Relaxed structures from a DFT study of the Zn vacancy at the threading screw (c-type) dislocation in ZnO (P63mc)

They can include metastable forms and reference structures, such as a clean host or a free molecule. Learned potentials proposed many of the starting structures, and made any amorphous part.

The defect in the dipole's cell (O336Zn335), relaxed in r2SCAN:
671
Lattice="17.7143 -19.567 2.6031 20.9673 19.567 -2.603 0 0 10.4225" pbc="T T T"
O 27.651 12.107 -1.462
O 16.477 14.888 -1.471
O 18.048 12.112 -1.417
O 21.238 12.119 -1.265
O 24.453 12.109 -1.28
O 19.625 14.955 -1.191
Zn 14.758 10.255 -1.067
O 22.843 14.939 -1.11
Zn 27.705 10.226 -0.877
Zn 16.387 13.013 -0.894
O 21.212 17.761 -0.874
Zn 16.401 7.489 -0.844
Zn 18.009 10.248 -0.795
Zn 26.122 7.402 -0.722
Zn 21.238 10.241 -0.666
Zn 24.482 10.226 -0.689
Zn 26.091 13.034 -0.687
Zn 19.612 13.055 -0.665
Zn 18.007 4.657 -0.554
Zn 19.624 7.441 -0.648
Zn 22.873 7.433 -0.603
Zn 22.853 13.035 -0.594
Zn 17.979 15.857 -0.604
Zn 24.529 4.625 -0.466
Zn 21.26 4.651 -0.437
Zn 21.224 15.839 -0.433
Zn 26.257 1.843 -0.237
Zn 19.653 1.882 -0.195
Zn 22.918 1.869 -0.162
O 31.963 1.812 -0.137
O 5.104 4.655 -0.11
Zn 17.956 -0.886 0.133
Zn 21.222 -0.895 0.142
Zn 1.827 0.909 0.07
Zn 5.086 0.9 0.091
Zn 33.795 0.946 0.099
Zn 37.214 0.912 0.07
O 8.292 4.778 0.095
Zn 14.614 -0.883 0.212
Zn 24.481 -0.882 0.209
Zn 8.294 0.857 0.2
O 9.759 2.128 0.184
O 33.92 4.584 0.177
Zn 27.741 -0.835 0.363
O 9.986 7.466 0.43
Zn 16.349 -3.662 0.545
Zn 6.708 3.673 0.504
O 11.456 -4.643 0.64
Zn 26.052 -3.656 0.613
O 11.644 4.65 0.617
O 11.594 10.271 0.576
O 30.972 -4.624 0.686
O 30.744 4.628 0.746
Zn 11.536 1.546 0.768
O 13.214 7.472 0.797
Zn 13.134 -3.589 0.881
Zn 32.387 3.506 0.888
Zn 9.82 3.927 0.933
Zn 8.271 6.584 0.865
O 14.812 10.277 0.916
Zn 27.62 -6.532 0.963
Zn 29.183 -3.835 1.033
O 32.753 -1.935 1.011
Zn 30.898 -1.564 0.996
O 29.24 7.432 0.971
O 8.278 -4.617 1.11
O 13.447 1.998 1.104
O 16.432 7.471 1.137
O 27.636 10.231 1.103
O 16.417 13.091 1.086
O 9.951 -1.711 1.215
O 14.839 4.7 1.157
Zn 11.535 6.531 1.229
O 18.029 10.273 1.186
Zn 11.563 -6.5 1.265
Zn 30.869 -6.505 1.321
O 27.681 4.566 1.298
O 19.628 7.433 1.333
O 26.058 7.406 1.259
O 24.447 10.249 1.292
O 21.234 10.257 1.316
O 19.627 13.09 1.316
O 26.043 13.081 1.296
Zn 9.949 -9.331 1.413
O 5.097 -4.624 1.414
O 18.008 4.611 1.428
Zn 30.916 6.466 1.39
O 22.847 7.427 1.379
Zn 13.138 9.345 1.391
O 22.838 13.071 1.386
O 18.017 15.911 1.379
Zn 9.97 -3.691 1.527
O 21.238 4.611 1.546
O 24.472 4.598 1.518
Zn 14.745 12.143 1.532
O 21.232 15.882 1.548
Zn 8.347 -6.517 1.638
Zn 32.531 -3.803 1.627
O 6.701 -1.81 1.589
O 35.694 -1.772 1.611
O 29.388 1.667 1.603
Zn 29.308 9.297 1.579
O 3.483 -1.81 1.732
O 16.367 1.774 1.691
Zn 13.148 3.832 1.67
Zn 14.756 6.592 1.668
Zn 16.371 9.352 1.708
O 19.613 1.806 1.789
O 22.868 1.803 1.823
O 26.107 1.789 1.754
Zn 29.36 3.678 1.8
Zn 27.718 6.478 1.789
Zn 26.078 9.284 1.846
Zn 17.984 12.134 1.823
Zn 27.669 12.071 1.776
Zn 16.358 14.931 1.782
Zn 17.981 6.522 1.923
Zn 19.604 9.319 1.904
Zn 6.752 -3.742 2.016
Zn 16.343 3.729 2.018
Zn 21.229 6.52 2.045
Zn 24.474 6.507 2.013
Zn 22.845 9.313 1.955
Zn 21.217 12.117 1.966
Zn 24.46 12.105 1.952
Zn 19.589 14.923 2.043
O 17.937 -0.989 2.118
O 21.216 -0.976 2.126
O 1.839 0.987 2.055
O 5.113 0.99 2.081
O 37.231 0.999 2.054
O 33.831 1.085 2.117
Zn 22.837 14.899 2.122
Zn 3.501 -3.735 2.169
O 14.574 -1.043 2.249
O 24.489 -0.976 2.194
Zn 34.043 -0.887 2.202
O 8.341 1.019 2.202
Zn 19.599 3.736 2.214
Zn 26.115 3.73 2.165
Zn 8.25 -0.919 2.288
Zn 11.054 -0.64 2.279
Zn 14.642 0.964 2.309
Zn 22.857 3.732 2.255
O 19.549 -14.922 2.425
O 19.577 -3.752 2.4
O 22.834 -3.745 2.433
Zn 5.106 -0.951 2.438
O 27.769 -1.007 2.357
Zn 37.302 -0.936 2.427
Zn 21.214 17.682 2.36
O 16.258 -14.936 2.496
O 16.325 -3.753 2.525
Zn 1.864 -0.943 2.466
Zn 17.976 0.952 2.487
Zn 21.232 0.956 2.538
Zn 27.662 0.968 2.538
O 6.735 3.766 2.496
O 17.929 -12.148 2.626
O 21.188 -12.124 2.604
O 19.569 -9.334 2.65
O 17.956 -6.537 2.63
O 21.198 -6.528 2.582
O 26.088 -3.74 2.599
Zn 24.488 0.967 2.565
O 24.414 -12.073 2.731
O 22.81 -9.305 2.689
O 24.453 -6.523 2.689
Zn 30.423 0.555 2.667
O 11.536 1.126 2.71
O 14.669 -12.156 2.818
O 16.328 -9.36 2.766
O 14.721 -6.577 2.835
Zn 19.577 -1.828 2.835
Zn 3.468 1.832 2.79
Zn 35.593 1.81 2.832
O 8.342 6.578 2.843
O 26.069 -9.319 2.878
O 27.683 -6.535 2.943
O 13.081 -3.797 2.871
Zn 16.302 -1.806 2.879
Zn 22.836 -1.821 2.873
O 30.939 -1.257 2.895
Zn 6.698 1.833 2.915
O 32.333 3.726 2.862
O 9.943 3.861 2.887
Zn 17.919 -15.884 2.983
Zn 21.176 -15.884 2.983
O 13.091 -9.331 3.035
O 29.283 -3.792 3.001
Zn 26.079 -1.808 3.011
Zn 14.664 -15.909 3.137
O 11.449 -12.133 3.15
Zn 17.972 -4.63 3.145
Zn 21.198 -4.625 3.097
Zn 5.074 4.635 3.11
Zn 19.568 -13.093 3.177
Zn 22.794 -13.081 3.233
Zn 19.587 -7.453 3.245
O 11.489 -6.512 3.246
Zn 24.426 -4.618 3.198
Zn 9.809 1.928 3.226
O 11.598 6.506 3.214
Zn 16.333 -13.115 3.275
Zn 17.974 -10.296 3.305
Zn 21.189 -10.267 3.274
Zn 22.803 -7.428 3.281
O 30.925 -6.488 3.302
Zn 14.776 -4.68 3.339
Zn 24.395 -10.226 3.399
O 9.88 -9.32 3.392
Zn 16.383 -7.482 3.364
Zn 13.197 -1.934 3.43
Zn 34.03 4.606 3.405
Zn 8.241 4.689 3.398
O 30.843 6.474 3.373
O 13.203 9.309 3.372
Zn 13.103 -13.149 3.525
Zn 14.747 -10.301 3.492
Zn 26.014 -7.444 3.468
Zn 27.587 -4.658 3.499
O 9.768 -3.835 3.498
Zn 29.161 -1.901 3.472
Zn 32.538 1.883 3.494
O 14.806 12.135 3.512
O 8.251 -6.552 3.619
O 32.543 -3.657 3.592
O 13.143 3.595 3.641
O 14.79 6.47 3.644
Zn 9.92 7.459 3.647
O 29.246 9.285 3.561
Zn 27.639 -10.232 3.655
Zn 13.163 -7.465 3.664
O 16.408 9.301 3.687
Zn 11.548 -10.286 3.818
Zn 29.248 -7.422 3.768
Zn 11.545 -4.627 3.837
O 29.212 3.645 3.766
O 27.645 6.458 3.774
O 26.038 9.277 3.827
Zn 11.538 10.28 3.808
O 18.007 12.137 3.803
O 27.63 12.091 3.756
O 16.38 14.988 3.758
Zn 30.843 -4.623 3.909
Zn 11.472 4.648 3.869
O 18.008 6.473 3.904
O 19.618 9.3 3.884
O 22.834 9.297 3.936
O 21.222 12.127 3.948
O 24.441 12.121 3.933
Zn 9.951 -7.465 4.036
O 6.679 -3.65 4.006
O 11.35 -1.372 3.99
O 16.382 3.655 3.998
Zn 30.927 4.607 3.986
O 21.228 6.483 4.025
O 24.442 6.468 3.993
Zn 13.122 7.454 4.043
O 19.597 14.961 4.027
O 26.059 3.652 4.147
Zn 14.749 10.267 4.144
O 22.832 14.948 4.105
O 3.47 -3.679 4.15
O 34.106 -0.806 4.201
O 19.61 3.682 4.194
O 22.839 3.678 4.235
Zn 29.315 7.422 4.194
Zn 32.389 -1.802 4.274
O 8.181 -0.79 4.269
O 14.624 0.85 4.31
Zn 14.694 4.619 4.347
Zn 27.692 10.213 4.345
Zn 16.349 13.088 4.3
O 21.191 17.763 4.344
Zn 8.273 -4.764 4.389
Zn 9.559 -2.139 4.367
O 1.861 -0.89 4.447
O 5.06 -0.874 4.419
O 37.331 -0.896 4.406
O 30.893 0.948 4.446
Zn 12.78 1.735 4.359
Zn 16.355 7.445 4.363
Zn 17.978 10.258 4.411
O 17.957 0.899 4.465
O 21.222 0.904 4.519
O 24.47 0.901 4.545
O 27.666 0.875 4.491
Zn 26.09 7.427 4.498
Zn 21.219 10.246 4.548
Zn 24.465 10.24 4.525
Zn 26.081 13.046 4.527
Zn 19.591 13.056 4.548
Zn 5.103 -4.661 4.64
Zn 27.716 4.656 4.558
Zn 19.594 7.445 4.561
Zn 22.847 7.444 4.611
Zn 22.838 13.042 4.621
Zn 17.945 15.861 4.613
Zn 17.952 4.646 4.659
O 19.607 -1.868 4.818
Zn 35.661 -1.86 4.799
O 3.529 1.884 4.773
Zn 16.256 1.862 4.819
O 35.805 1.871 4.796
Zn 29.278 2.01 4.835
Zn 24.474 4.648 4.753
Zn 21.22 4.658 4.775
Zn 21.206 15.839 4.783
Zn 6.673 -1.87 4.908
O 16.358 -1.87 4.87
O 22.868 -1.866 4.855
O 6.815 1.872 4.901
O 17.913 -15.806 4.965
O 21.188 -15.808 4.966
Zn 3.471 -1.882 4.971
O 26.151 -1.845 4.997
Zn 19.578 1.881 5.007
O 14.633 -15.806 5.114
O 17.969 -4.65 5.126
O 21.226 -4.645 5.079
Zn 22.843 1.883 5.06
Zn 26.095 1.895 5.067
O 5.141 4.652 5.094
O 19.576 -13.038 5.156
O 22.824 -13.021 5.215
O 19.595 -7.446 5.226
O 24.495 -4.633 5.181
O 10.137 1.898 5.157
O 33.028 2.287 5.243
O 16.317 -13.048 5.253
O 17.973 -10.267 5.284
O 21.211 -10.235 5.254
O 16.376 -7.495 5.343
O 22.846 -7.425 5.261
O 14.791 -4.771 5.32
Zn 17.986 -0.882 5.339
Zn 1.901 0.904 5.286
Zn 5.147 0.899 5.31
Zn 37.382 0.879 5.3
Zn 17.912 -17.735 5.382
O 24.453 -10.21 5.378
O 26.099 -7.424 5.447
O 13.326 -2.119 5.409
O 29.444 -1.715 5.418
Zn 21.227 -0.89 5.354
Zn 24.474 -0.877 5.417
Zn 14.782 -0.84 5.425
Zn 8.488 0.897 5.405
Zn 34.222 0.853 5.386
O 8.402 4.663 5.37
O 34.09 4.826 5.366
O 13.072 -13.046 5.497
O 14.715 -10.255 5.471
O 27.752 -4.6 5.471
O 27.701 -10.233 5.635
O 13.097 -7.462 5.649
Zn 19.6 -3.675 5.631
Zn 27.699 -0.777 5.612
O 10.003 7.461 5.629
Zn 16.297 -14.965 5.747
Zn 19.549 -14.948 5.655
O 29.329 -7.428 5.748
Zn 16.366 -3.662 5.735
Zn 22.835 -3.674 5.663
Zn 6.733 3.673 5.734
Zn 21.181 -12.123 5.834
O 11.488 -10.269 5.8
Zn 21.205 -6.48 5.814
O 11.444 -4.644 5.836
Zn 26.063 -3.637 5.845
O 11.636 4.653 5.845
O 11.598 10.273 5.789
Zn 17.96 -12.154 5.86
Zn 19.585 -9.31 5.881
Zn 22.8 -9.285 5.925
Zn 17.987 -6.488 5.854
Zn 24.437 -6.469 5.922
O 30.942 -4.602 5.883
Zn 14.737 -12.151 6.032
Zn 24.387 -12.088 5.976
Zn 16.382 -9.353 5.996
O 9.875 -7.469 6.02
Zn 11.552 -1.538 5.988
Zn 30.818 -0.288 6.041
O 30.797 4.662 5.969
O 13.204 7.458 6.022
Zn 26.036 -9.287 6.109
Zn 14.808 -6.581 6.084
Zn 9.954 3.599 6.081
Zn 8.328 6.506 6.06
O 14.809 10.276 6.125
Zn 27.663 -6.455 6.168
Zn 13.263 -3.919 6.157
Zn 29.292 -3.554 6.182
Zn 32.568 3.823 6.192
O 29.233 7.462 6.174
Zn 13.159 -9.337 6.263
O 9.645 -1.989 6.312
O 32.388 -1.659 6.275
O 14.817 4.622 6.322
O 16.416 7.45 6.341
O 27.646 10.275 6.324
O 16.421 13.089 6.282
Zn 11.558 -12.149 6.391
Zn 11.55 -6.527 6.448
O 8.252 -4.696 6.366
O 13.138 1.721 6.433
O 18.025 10.267 6.39
Zn 30.857 -6.456 6.545
O 27.708 4.604 6.537
Zn 11.524 6.507 6.466
O 19.63 7.436 6.542
O 26.064 7.427 6.479
O 21.235 10.263 6.528
O 24.45 10.261 6.505
O 19.625 13.1 6.529
O 26.053 13.1 6.507
Zn 9.951 -9.343 6.621
O 5.089 -4.613 6.622
O 18.009 4.62 6.645
Zn 30.916 6.518 6.584
O 22.854 7.43 6.592
Zn 13.141 9.335 6.599
O 22.841 13.082 6.6
O 18.011 15.945 6.599
Zn 32.412 -3.584 6.734
O 29.268 1.798 6.719
Zn 13.12 3.699 6.738
O 24.492 4.594 6.735
Zn 14.748 12.145 6.73
O 35.642 -1.777 6.793
O 16.395 1.82 6.819
O 21.249 4.613 6.758
Zn 14.745 6.522 6.84
Zn 29.31 9.323 6.793
O 21.233 15.897 6.761
Zn 8.334 -6.588 6.886
Zn 9.938 -3.825 6.884
O 6.725 -1.766 6.883
Zn 16.365 9.335 6.907
O 3.481 -1.803 6.955
O 19.621 1.815 6.992
O 22.878 1.803 7.043
O 26.149 1.763 7.043
Zn 29.409 3.682 7.047
Zn 27.726 6.507 7.024
Zn 17.984 12.129 7.026
Zn 16.369 14.921 6.969
Zn 17.98 6.532 7.132
Zn 19.604 9.323 7.112
Zn 26.088 9.31 7.059
Zn 6.747 -3.72 7.218
Zn 16.344 3.752 7.238
Zn 24.484 6.508 7.225
Zn 22.849 9.318 7.166
Zn 21.218 12.126 7.176
Zn 24.471 12.121 7.161
Zn 19.585 14.937 7.25
O 17.966 -0.974 7.329
O 21.228 -0.971 7.337
O 1.871 0.985 7.272
O 5.151 1 7.296
O 37.281 0.989 7.29
Zn 21.232 6.524 7.255
Zn 22.844 14.915 7.331
O 18.006 -17.68 7.362
Zn 3.494 -3.731 7.389
O 14.738 -1.004 7.428
O 24.49 -0.981 7.4
Zn 33.958 -0.929 7.359
O 34.029 1.006 7.378
O 8.52 1.058 7.441
Zn 19.607 3.743 7.419
Zn 26.15 3.716 7.375
Zn 8.443 -0.95 7.506
Zn 12.04 0.646 7.496
Zn 14.842 0.933 7.512
Zn 22.873 3.733 7.469
O 19.579 -14.917 7.637
O 19.594 -3.744 7.613
O 22.844 -3.747 7.644
O 27.768 -0.978 7.6
Zn 37.255 -0.95 7.634
Zn 21.213 17.705 7.564
O 16.3 -14.925 7.725
O 16.342 -3.748 7.727
Zn 1.851 -0.946 7.681
Zn 5.111 -0.941 7.666
Zn 17.987 0.968 7.684
Zn 21.239 0.961 7.749
O 6.755 3.764 7.715
O 17.952 -12.139 7.84
O 21.21 -12.127 7.816
O 17.972 -6.531 7.836
O 21.211 -6.532 7.794
O 26.092 -3.727 7.823
Zn 24.512 0.962 7.779
Zn 27.888 1.025 7.792
O 19.585 -9.333 7.862
O 22.83 -9.319 7.904
O 24.46 -6.522 7.901
O 11.545 -1.114 7.934
O 14.733 -12.068 8.011
O 24.459 -12.112 7.953
O 16.357 -9.328 7.975
O 30.98 0.31 7.957
Zn 3.501 1.836 8
O 8.357 6.581 8.037
O 26.081 -9.316 8.088
O 14.743 -6.559 8.062
O 27.701 -6.513 8.146
O 13.139 -3.844 8.11
Zn 19.598 -1.821 8.053
Zn 22.845 -1.823 8.086
Zn 6.783 1.815 8.066
Zn 35.657 1.801 8.101
O 10.006 3.807 8.071
Zn 17.947 -15.884 8.196
Zn 21.203 -15.879 8.192
O 13.099 -9.303 8.244
O 29.343 -3.697 8.166
Zn 16.376 -1.818 8.15
Zn 26.09 -1.791 8.224
O 32.406 3.681 8.152
Zn 14.661 -15.928 8.299
Zn 17.991 -4.629 8.346
Zn 21.211 -4.628 8.308
Zn 32.401 1.719 8.281
Zn 5.095 4.626 8.331
Zn 19.585 -13.09 8.389
Zn 22.815 -13.086 8.448
O 11.464 -12.081 8.373
O 11.485 -6.488 8.432
Zn 24.438 -4.618 8.413
O 11.598 6.516 8.448
Zn 16.344 -13.103 8.476
Zn 17.986 -10.29 8.519
Zn 21.203 -10.27 8.486
Zn 19.598 -7.454 8.456
Zn 22.816 -7.438 8.491
O 30.922 -6.465 8.53
Zn 13.272 -1.914 8.456
Zn 8.304 4.679 8.535
Zn 24.421 -10.251 8.604
O 9.874 -9.282 8.602
Zn 16.407 -7.465 8.592
Zn 14.836 -4.676 8.624
Zn 27.657 -4.609 8.643
Zn 29.262 -1.787 8.583
Zn 9.892 1.942 8.632
Zn 34.102 4.581 8.616
O 30.847 6.46 8.569
O 13.206 9.32 8.58
Zn 14.774 -10.238 8.712
Zn 26.036 -7.433 8.665
O 32.556 -3.665 8.733
O 13.329 3.845 8.709
O 14.827 12.119 8.713
Zn 13.175 -12.988 8.777
O 14.844 6.556 8.822
O 29.254 9.275 8.773
Zn 27.644 -10.243 8.863
Zn 13.164 -7.437 8.866
O 8.295 -6.456 8.862
O 9.942 -3.583 8.854
O 30.998 -0.878 8.871
Zn 9.918 7.455 8.868
O 16.431 9.327 8.888
Zn 11.548 -10.234 9.033
Zn 29.25 -7.417 8.976
O 29.332 3.494 9.047
Zn 11.545 4.627 9.04
O 27.682 6.407 9.007
O 26.058 9.262 9.039
Zn 11.534 10.266 9.016
Zn 11.611 -4.634 9.089
Zn 30.85 -4.588 9.11
O 18.031 6.481 9.115
O 19.641 9.29 9.092
O 22.849 9.287 9.146
O 6.709 -3.642 9.197
O 11.747 1.396 9.199
O 16.425 3.658 9.23
Zn 30.964 4.603 9.185
O 21.25 6.475 9.235
O 24.466 6.452 9.204
Zn 13.14 7.462 9.235
Zn 9.963 -7.433 9.269
O 3.488 -3.673 9.367
Zn 32.657 -1.885 9.447
O 34.174 -0.731 9.405
O 26.115 3.629 9.355
O 19.648 3.678 9.401
O 22.878 3.669 9.449
Zn 29.332 7.413 9.416
O 8.458 -0.831 9.508
O 14.926 0.803 9.494
Zn 6.737 -7.436 9.586
Zn 8.391 -4.608 9.559
Zn 10.288 -1.723 9.565
O 5.135 -0.883 9.644
O 37.328 -0.866 9.615
Zn 13.542 2.149 9.583
Zn 14.825 4.77 9.602
O 1.878 -0.887 9.66
O 18.056 0.887 9.666
O 21.284 0.899 9.731
Zn 27.816 4.565 9.735
O 24.563 0.893 9.761
O 27.97 0.876 9.779
Zn 5.14 -4.638 9.852
O 19.59 -1.867 10.036
Zn 6.827 -1.848 10.013
Zn 35.669 -1.821 10.046
Zn 29.807 1.792 10.024
O 3.466 1.879 9.984
O 16.29 -1.858 10.137
O 22.87 -1.865 10.07
O 6.723 1.884 10.056
Zn 16.432 1.879 10.139
O 35.516 1.867 10.095
O 17.942 -15.811 10.181
O 21.206 -15.805 10.175
Zn 3.51 -1.867 10.171
O 26.154 -1.851 10.214
O 14.672 -15.832 10.307
O 17.942 -4.644 10.331
O 21.211 -4.643 10.29
O 19.576 -13.032 10.369
O 22.824 -13.03 10.428
O 19.577 -7.44 10.438
O 24.473 -4.641 10.395
O 12.969 -1.882 10.387
O 16.319 -13.042 10.462
O 17.956 -10.25 10.499
O 21.202 -10.235 10.466
O 22.83 -7.429 10.471
Zn 17.949 -17.738 10.606
O 24.439 -10.225 10.582
O 16.334 -7.453 10.57
O 26.063 -7.461 10.646
O 14.687 -4.654 10.595
O 27.675 -4.71 10.629
O 29.303 -2.041 10.594
O 14.709 -10.252 10.693
O 13.087 -13.063 10.756
O 27.696 -10.239 10.846
O 13.082 -7.453 10.847
Zn 19.582 -3.677 10.841
Zn 16.32 -14.961 10.926
Zn 19.57 -14.942 10.865
Zn 22.822 -3.675 10.874
Zn 21.186 -12.123 11.046
O 11.485 -10.264 11.012
O 29.321 -7.439 10.961
Zn 21.193 -6.48 11.024
Zn 17.96 -12.142 11.066
Zn 19.579 -9.306 11.092
Zn 22.796 -9.29 11.131
Zn 17.973 -6.48 11.073
Zn 24.423 -6.478 11.129
Zn 24.396 -12.105 11.173
Zn 16.367 -9.321 11.211
O 9.886 -7.454 11.246
Zn 14.755 -12.142 11.262
Zn 26.019 -9.315 11.318
Zn 14.754 -6.5 11.282
Zn 13.153 -9.319 11.477
Zn 11.552 -12.143 11.595
O 17.898 -17.691 12.59
